crystal, space group, case, method, remark, strain averaged over the two transverse directions [%]
tetragonal Hf1 N3 Nb1 Ti1, No. 107, -0.5% [110] uniaxial strain, PBEsol, -, 0.091
wurtzite CdS, No. 186, -2% [11-20] uniaxial strain, PBEsol, -, 0.713
Y2Sc3N5, R-3m, -3% uniaxial strain along [0001], PBEsol, -, 0.663
trigonal Mg3 S1 Se2, No. 156, -1% [11-20] uniaxial strain, PBE, -, 0.329
hexagonal C2 Si1 Ti1, No. 186, +1.5% [0001] uniaxial strain, PBE, -, -0.304
rhombohedral ordered Ge0.9Si0.1, No. 160, -1% [11-20] uniaxial strain, LDA, -, 0.195
trigonal ordered Sc0.5Al0.25Ga0.25N, No. 156, -2.4% [1-100] uniaxial strain, PBEsol, -, 0.878
trigonal Si5 Sn7, No. 156, +1.2% [11-20] uniaxial strain, PBEsol, -, -0.373
orthorhombic ordered Ge0.5Si0.5O2, No. 20, -1% [001] uniaxial strain, PBE, -, 0.102
hexagonal Ga1 Zn5, No. 187, -3% [1-100] uniaxial strain, PBEsol, -, 1.498
hexagonal Cu1 S3 Sc2 Se1, No. 187, +0.75% [11-20] uniaxial strain, PBE+D3(BJ), -, -0.256
trigonal ordered Si0.5Ge0.25Sn0.25, No. 156, +0.8% [11-20] uniaxial strain, PBEsol, -, -0.179
trigonal ordered Cd0.375Zn0.625S, No. 156, +2% [1-100] uniaxial strain, r2SCAN, -, -0.606
β-CdH2O2, -, +1.5% [11-20] uniaxial strain, r²SCAN+rVV10, -, -0.510
wurtzite AlN, P63mc, -2% uniaxial strain along [0001], PBE, -, 0.420
tetragonal Fe1 Mn1, No. 123, +1.6% [001] uniaxial strain, PBEsol, doubtful, -0.531
ZnBiF6, R-3, +2.4% uniaxial strain along [0001], PBEsol, -, -1.505
rhombohedral ordered Mg0.4Cd0.2Zn0.4O, No. 160, -1.5% [0001] uniaxial strain, r2SCAN, -, 0.447
trigonal Na6 O1 S5, No. 143, +2% [1-100] uniaxial strain, PBEsol, -, -0.539
Cd3SeTe2, P3m1, +0.5% uniaxial strain along [1-100], PBE, -, -0.165
tetragonal ordered Sc0.6In0.2Ga0.2N, No. 107, +1% [001] uniaxial strain, PBEsol, -, -0.249
rhombohedral Hf1 N5 Nb2 Ti2, No. 160, +1% [0001] uniaxial strain, PBE, -, -0.297
hexagonal Cl2 Fe1 N2 V1, No. 187, +1% [1-100] uniaxial strain, rev-vdW-DF2, -, -0.285
trigonal ordered ZnSe0.5S0.5, No. 156, +2% [11-20] uniaxial strain, PBEsol, -, -0.594